{"formula": "Mg3Cd3Se4Te2", "sg": "P1", "case": "neutral Te vacancy (next to 2 Cd and 2 Mg), 24-atom cell, from the pure elements", "xc": "r²SCAN", "E_f [eV]": 2.68}
{"formula": "Sn₃As₂Se₆", "sg": "P3̄", "case": "Ag_Sn defect (6-fold site), 1 of 9 replaced", "xc": "HSE06", "remark": "doubtful: it includes the strain energy of another functional's geometry", "ΔE_sub [eV]": 0.46}
{"formula": "LaY5Ni4Au4", "sg": "P1", "xc": "HSE06", "calculated band gap E_g [eV]": 0.00}
{"formula": "Hf₂S₂SeTe", "sg": "Pm", "xc": "r2SCAN+D3(BJ)", "average interlayer spacing [Å]": 6.336}
{"formula": "HfNH", "sg": "F-43m", "case": "As substituting for N, 12.5% As", "xc": "HSE06", "calculated maximum gap around the Fermi energy [eV]": 2.330, "calculated gap between the highest occupied and lowest unoccupied levels [eV]": 2.330}
{"formula": "SrSiO3", "sg": "P-1", "xc": "r²SCAN", "E_form [eV/atom]": -3.29, "measured": "SrSiO3 (C2/c): formation enthalpy = -390.6 kcal/mol"}
{"formula": "Al₂Ru", "sg": "I4/mmm", "case": "Ag_Al defect, 1 of 18 replaced", "xc": "PBEsol", "calculated gap between the highest occupied and lowest unoccupied levels [eV]": 0.000}
{"formula": "Mg5Sc4", "sg": "I4/mmm", "case": "neutral Mg vacancy (next to 8 Mg and 4 Sc), 27-atom cell", "xc": "r²SCAN", "remark": "doubtful: the average over energy may be far from the value at the Fermi level itself, and can even change the other way", "mean density of states in a window of roughly ±0.4 eV centred on E_F [states/eV per atom]": 0.891}